Formula	Case	Theory	Remark	Result
CH3C(CH2)(CH3)N* → CH3C(CH3)N* + CH2* on Al-terminated Al3Ta(110)	-	rev-vdW-DF2	this method missed its lab check	barrier height from the adsorbed reactant to the transition state 0.94 eV
H2O(ads) → OH(ads) + H(ads) on the Mo(110) surface	-	optB88-vdW//rev-vdW-DF2	the same calculation in rev-vdW-DF2 missed its lab check	barrier height from the adsorbed reactant to the transition state 0.40 eV; saddle-point energy with respect to the gaseous reactant -0.28 eV
the reaction H2* → 2 H* on Si-terminated HfSi(210) (axes b < c < a)	-	rev-vdW-DF2	this method missed its lab check	barrier height from the adsorbed reactant to the transition state 0.58 eV; saddle-point energy with respect to the gaseous reactant 0.20 eV
reaction Ir(C2H4)(Cp)* → Ir(C2H4)* + (Cp)* on Al/Ir-terminated IrAl(110)	-	r2SCAN+rVV10//rev-vdW-DF2	the same calculation in rev-vdW-DF2 missed its lab check	barrier height from the adsorbed reactant to the transition state 0.81 eV
the reaction IrF6* → IrF5* + F* on Ir(111) precovered with 5.8 NH per nm²	1.03 nm² cell	RPBE//rev-vdW-DF2	the layer rearranges into a higher form than its reference, and a lower one may exist	barrier height from the adsorbed reactant to the transition state 0.75 eV; saddle-point energy with respect to the gaseous reactant -1.12 eV; difference in gas-referenced transition-state energy between the covered and clean surfaces (covered − clean) -0.38 eV
elementary step MoO2(NH2)Cl2* → MoO2(NH2)Cl* + Cl* on β-Mo2N(001) (Mo/N termination)	-	rev-vdW-DF2	this method missed its lab check	barrier height from the adsorbed reactant to the transition state 0.09 eV
CH2CH* dissociation into C2H2* and H* on the Si-terminated C49-TiSi2(021) surface (a < c < b)	-	rev-vdW-DF2	this method missed its lab check	barrier height from the adsorbed reactant to the transition state 0.74 eV
formation of AlI* and CH3CH(CH3)O* from Al(CH3CH(CH3)O)I* on the Al3Ti(110) surface terminated by aluminum	-	r2SCAN+rVV10//rev-vdW-DF2	the same calculation in rev-vdW-DF2 missed its lab check; the saddle has no imaginary mode on a rigid slab	barrier height from the adsorbed reactant to the transition state 0.87 eV
the reaction cyclo[CH(O)CH2CHCHCHCH]* → cyclo[CH(O)CHCHCHCHCH]* + H* on Rh(111)	-	RPBE//rev-vdW-DF2	the saddle is mainly another motion than the bond's breaking	barrier height from the adsorbed reactant to the transition state 0.46 eV
CH3C* dissociation into CH3* and C* on the Al-terminated RuAl(100) surface	-	r2SCAN+rVV10//rev-vdW-DF2	the same calculation in rev-vdW-DF2 missed its lab check	barrier height from the adsorbed reactant to the transition state 1.30 eV
rearrangement of Ti(NH3)Br* into Ti(HBr)(NH2)* on the N/Ti termination of TiN(100)	-	optB88-vdW//rev-vdW-DF2	the same calculation in rev-vdW-DF2 missed its lab check; a lower path, on which other bonds change too, may exist	barrier height from the adsorbed reactant to the transition state 2.45 eV
Al3Sc(111), Al/Sc-terminated: C2H4* → 2 CH2*	-	r2SCAN+rVV10//rev-vdW-DF2	the same calculation in rev-vdW-DF2 missed its lab check	barrier height from the adsorbed reactant to the transition state 1.42 eV; saddle-point energy with respect to the gaseous reactant 0.27 eV
reaction C2H4* → 2 CH2* on Mo/Si-terminated tetragonal MoSi2(110)	-	r2SCAN+rVV10//rev-vdW-DF2	the same calculation in rev-vdW-DF2 missed its lab check	barrier height from the adsorbed reactant to the transition state 1.69 eV; saddle-point energy with respect to the gaseous reactant 0.25 eV
the reaction SiIN(CH3)2* → N(CH3)2* + SiI* on Si-terminated NbSi2(10-12)	-	r2SCAN+rVV10//rev-vdW-DF2	the same calculation in rev-vdW-DF2 missed its lab check	barrier height from the adsorbed reactant to the transition state 0.39 eV
surface reaction AlHI_ads → AlI_ads + H_ads on RhAl(110), Al/Rh termination	-	r2SCAN+rVV10//rev-vdW-DF2	the same calculation in rev-vdW-DF2 missed its lab check; a bond is so stretched that an adsorbate may be little more than its pieces	barrier height from the adsorbed reactant to the transition state 0.02 eV
cyclo[C(C(C)(CH))CHCHC(CH2)CHCH](ads) → cyclo[C(C(C)2)CHCHC(CH2)CHCH](ads) + H(ads) on Ru(0001)	-	RPBE//rev-vdW-DF2	-	barrier height from the adsorbed reactant to the transition state 0.51 eV
reaction Ni(CH3CH(CH3)NCHCNCH(CH3)CH3)(iPr-dad)* → Ni(iPr-dad)* + CH3CH(CH3)NCHCNCH(CH3)CH3* on Si-terminated NiSi2(111)	iPr-dad: 1,4-diisopropyl-1,4-diazabutadiene	optB88-vdW//rev-vdW-DF2	the same calculation in rev-vdW-DF2 missed its lab check	barrier height from the adsorbed reactant to the transition state 0.97 eV
dissociation of adsorbed CH3NCCH2 into adsorbed CH3N and adsorbed CH2C on the Ru/Si-terminated (110) surface of CsCl-type RuSi	-	optB88-vdW//rev-vdW-DF2	the same calculation in rev-vdW-DF2 missed its lab check	barrier height from the adsorbed reactant to the transition state 0.93 eV; saddle-point energy with respect to the gaseous reactant -0.87 eV
decomposition of adsorbed CHCN to adsorbed CH and adsorbed CN on the Cu(111) surface	-	r2SCAN+rVV10//rev-vdW-DF2	the same calculation in rev-vdW-DF2 missed its lab check	barrier height from the adsorbed reactant to the transition state 1.62 eV
the reaction SiCl2SiCl3* → SiCl3* + SiCl2* on Si-terminated ZrSi2(021) (axes c < a < b)	-	optB88-vdW//rev-vdW-DF2	the same calculation in rev-vdW-DF2 missed its lab check	barrier height from the adsorbed reactant to the transition state 0.81 eV
reaction Ir(acac)(CO)* → Ir(CO)* + acac* on Si-terminated IrSi(011) (axes b < a < c)	acac: acetylacetonate	optB88-vdW//rev-vdW-DF2	the same calculation in rev-vdW-DF2 missed its lab check; the barrier may be far too high, as the path may not begin at the reactant's lowest pose	barrier height from the adsorbed reactant to the transition state 1.39 eV
reaction SiH4* → SiH3* + H* on Ni-terminated δ-Ni2Si(100) (axes b < a < c) precovered with 1.9 (EtCp) per nm²	slab cell with a surface area of 1.57 nm²	RPBE//rev-vdW-DF2	it may split as it lands; the top lies below the separated reactants or products	barrier height from the adsorbed reactant to the transition state 0.05 eV
reaction BN(C(CH3)(NCH(CH3)2))(CH(CH3)2)* → iPr-amd* + B* on Co(0001)	iPr-amd: N,N'-diisopropylacetamidinate	optB88-vdW//rev-vdW-DF2	the same calculation in rev-vdW-DF2 missed its lab check	barrier height from the adsorbed reactant to the transition state 1.74 eV
H atom transfer from adsorbed CHCHCHCHCHCH2CHC to the Al-terminated θ-CuAl2(001) surface, leaving CHCHCHCHCHCHCHC*	-	rev-vdW-DF2	this method missed its lab check	barrier height from the adsorbed reactant to the transition state 1.03 eV